Calculated properties

crystal  symmetry  system  functional  remark  result  experiment
InAl$_2$PAs$_2$  Imm2, no. 44  (100)-oriented surface, 6.1 Å film  DFT-PBE  -  calculated E$_g$ 0.45 eV  -
ordered Sc$_{0.5}$Al$_{0.5}$BN$_2$  P3m1, no. 156  -  DFT-PBEsol  -  calculated E$_g$ 1.90 eV  -
Fe$_4$PbAs  P4mm, no. 99  -  DFT-PBEsol  -  mean density of states in a window of roughly ±0.4 eV centred on E$_F$ 0.840 states/eV per atom; spin polarization P close to the Fermi level -21.89 %; max. atomic spin moment m$_s$ 2.504 Bohr magnetons  -
Ti$_2$CrN$_3$  Immm, no. 71  -  optB86b-vdW  doubtful: it includes the strain energy of another functional's geometry  formation energy per atom -1.50 eV per atom  -
TiAl  Amm2  -  rSCAN  -  calculated E$_g$ 0.00 eV  TiAl (phase not stated): band gap 0 eV (metallic, no gap)
In4ScAlN6  Cm  -  DFT-PBEsol  -  electron effective mass 0.14 mₑ  -
NbRu$_2$Al  P4/mmm, no. 123  (110)-oriented surface, 6.5 Å film  MS2  doubtful: it includes the strain energy of another functional's geometry  surface energy per unit area 2.63 J/m2  -
ordered GaSe$_{0.5}$S$_{0.5}$  P3m1, no. 156  nanosheet, 4 layers  RPBE+D3  -  electron affinity (EA) 3.75 eV  -
ordered Ge$_{0.9}$Si$_{0.1}$  Cm, no. 8  neutral germanium vacancy defect (site 5 of 9), 30-atom cell  DFT-PBE  doubtful  net spin magnetisation per cell 0.216 Bohr magnetons; max. atomic spin moment m$_s$ 0.012 Bohr magnetons  -
Ca$_2$NBr  R$\bar{3}$m, no. 166  (11$\bar{2}$0)-oriented surface, 5.5 Å film  DFT-PBEsol  -  calculated minimum direct energy gap 0.722 eV  -
AlB$_5$N$_3$P$_3$  Cm, no. 8  neutral nitrogen vacancy defect (site 2 of 3), 36-atom cell  r²SCAN+D3(BJ)  -  net spin magnetisation per cell 1 Bohr magnetons; max. atomic spin moment m$_s$ 0.127 Bohr magnetons  -
InAu$_3$O$_2$  R$\bar{3}$m, no. 166  -  DFT-PBEsol  -  V/N 18.9 Å³/atom  -
In3AsP2  Cc  -  PET-OMat-S (machine-learned potential)  -  formation energy per atom -0.23 eV per atom  -
chalcopyrite CuGaSe$_2$  -  (110)-oriented surface, 3.9 Å film  DFT-PBEsol  -  VBM depth below vacuum 5.61 eV  -
MnCo2Ge  Fm-3m  -  DFT-PBEsol  -  mean density of states in a window of roughly ±0.4 eV centred on E$_F$ 0.408 states/eV per atom; spin polarization P close to the Fermi level 56.05 %; max. atomic spin moment m$_s$ 2.908 Bohr magnetons  ordered moment 3.61 μB (for Mn, spin moment, neutron scattering)
MgCdPbO$_4$  Imma, no. 74  -  DFT (r2SCAN)  doubtful: it includes the strain energy of another functional's geometry  formation energy per atom -1.61 eV per atom  -
AuGa  Pnma, no. 62  -  PBE+D4  doubtful: it includes the strain energy of another functional's geometry  formation energy per atom -0.22 eV per atom  -
Sc$_2$AlN$_3$  Immm, no. 71  neutral interstitial lithium, 30-atom cell  DFT-PBE  -  maximum atomic displacement in the host lattice 0.345 Å  -
MgYAg  P31m, no. 157  -  DFT (r2SCAN)  -  mean density of states in a window of roughly ±0.4 eV centred on E$_F$ 0.797 states/eV per atom  -
ordered In$_{0.5}$Ga$_{0.5}$P  Pmn2$_1$, no. 31  (100)-oriented surface, 8.0 Å film  HSE06@PBE  -  electron affinity (EA) 3.75 eV  -
Ga$_2$NAs  P3m1, no. 156  carbon substitutional on nitrogen, 11.1% C  DFT-PBE  -  a 3.605 Å; unit-cell parameter c 6.153 Å; ⟨d$_{NN}$⟩ (dopant site, 4-fold coordination) 2.070 Å; atomic volume change ΔΩ/Ω$_0$ -0.479 %  -
ZrTi2N3  I4/mmm  -  PET-OMAD-S (machine-learned potential)  -  V/N 10.3 Å³/atom  -
NaAg3Cl2Br2  P4mm  neutral Cl vacancy (next to 2 Ag and 4 Na), 32-atom cell, from the pure elements  DFT-PBE  -  formation energy 3.35 eV  -
Al$_2$PN  -  nanosheet  DFT-PBEsol  -  electron affinity (EA) 3.76 eV  -
ordered Sb$_2$S$_{0.5}$Se$_{0.5}$Te$_2$  C2/m, no. 12  nanosheet, 2 layers  PBE+D3(BJ)  -  cleaving energy 0.45 J/m2  -
SiGe  P3m1  (11-20) surface, 7.9 Å film, hydrogen-capped  DFT-PBE  -  calculated E$_g$ 1.25 eV  Si0.5Ge0.5 (alloy, amorphous): optical gap 1.45 eV (film, hydrogenated a-Si,Ge:H, about 50 at.% Ge, glow discharge, Tauc plot)
PbSnO$_2$  I$\bar{4}$m2, no. 119  nanosheet, 2 layers  r²SCAN+rVV10  -  electron affinity (EA) 2.96 eV  -
Zn$_2$HfGeO$_6$  R3, no. 146  -  PBE0  -  calculated E$_g$ 5.72 eV  -
PtSn$_4$  Ccce, no. 68  (001)-oriented surface, 9.6 Å film  DFT-PBEsol  -  mean density of states in a window of roughly ±0.2 eV centred on E$_F$ 0.569 states/eV per atom  -
SrGa$_2$  P6/mmm, no. 191  tantalum substitutional on strontium, 1 in 8  SCAN  -  mean density of states in a window of roughly ±0.4 eV centred on E$_F$ 0.410 states/eV per atom  -
ordered In$_{0.25}$Ga$_{0.25}$Al$_{0.5}$N  Pm, no. 6  neutral gallium-on-aluminum antisite (site 1 of 2), 32-atom cell  DFT-PBEsol  -  average nearest-neighbor outward relaxation at the defect site 0.047 Å; maximum atomic displacement in the host lattice 0.051 Å  -
HfZrTi2O8  Cmm2  V substituting for Ti (site 1 of 2), 12.5% V  DFT-PBEsol  -  net spin magnetisation per cell 1 Bohr magnetons; max. atomic spin moment m$_s$ 0.746 Bohr magnetons  -